## ZrGeF6 (P2/c)
r2SCAN+rVV10 results
vertical distance between the top and bottom atoms of a layer: 4.13 Å
bulk layer spacing d: 5.19 Å
shortest interlayer contact: 2.85 Å